Simulation summary

Within spin-polarised G0W0@HSE06 (with PBE+U's spin-orbit coupling added), perovskite RbMnF3 (Pm-3m) is found to have a splitting of the conduction edge between the spins by G0W0 from HSE06 with spin-orbit coupling of 0.00 eV, a band gap by G0W0 from HSE06 with spin-orbit coupling of 7.83 eV and a margin from the conduction edge up to the lowest empty d level by G0W0 from HSE06 with spin-orbit coupling of 2.60 eV. NaNiF3 (Cmcm) was studied in spin-polarised G0W0@HSE06 (with PBE+U's spin-orbit coupling added), where its splitting of the conduction edge between the spins by G0W0 from HSE06 with spin-orbit coupling equals 0.00 eV, its band gap by G0W0 from HSE06 with spin-orbit coupling equals 8.68 eV and its margin from the conduction edge up to the lowest empty d level by G0W0 from HSE06 with spin-orbit coupling equals 0.72 eV. Within spin-polarised G0W0@HSE06 (with PBE+U's spin-orbit coupling added), NaFeF3 (Cmcm) is found to have a splitting of the conduction edge between the spins by G0W0 from HSE06 with spin-orbit coupling of 0.00 eV, a band gap by G0W0 from HSE06 with spin-orbit coupling of 5.89 eV and a margin from the conduction edge up to the lowest empty d level by G0W0 from HSE06 with spin-orbit coupling of 1.35 eV. Within spin-polarised G0W0@HSE06 (with PBE+U's spin-orbit coupling added), LiMnF4 (P21/c) is found to have a splitting of the conduction edge between the spins by G0W0 from HSE06 with spin-orbit coupling of 1.39 eV, a band gap by G0W0 from HSE06 with spin-orbit coupling of 6.13 eV and a margin from the conduction edge up to the lowest empty d level by G0W0 from HSE06 with spin-orbit coupling of 0.00 eV. rutile MnF2 (P42/mnm) was studied in spin-polarised G0W0@HSE06 (with PBE+U's spin-orbit coupling added), where its splitting of the conduction edge between the spins by G0W0 from HSE06 with spin-orbit coupling equals 0.00 eV, its band gap by G0W0 from HSE06 with spin-orbit coupling equals 7.22 eV and its margin from the conduction edge up to the lowest empty d level by G0W0 from HSE06 with spin-orbit coupling equals 2.71 eV. VF2 (P42/mnm) was studied in spin-polarised G0W0@HSE06 (with PBE+U's spin-orbit coupling added), where its splitting of the conduction edge between the spins by G0W0 from HSE06 with spin-orbit coupling equals 0.00 eV, its band gap by G0W0 from HSE06 with spin-orbit coupling equals 5.62 eV and its margin from the conduction edge up to the lowest empty d level by G0W0 from HSE06 with spin-orbit coupling equals 1.68 eV.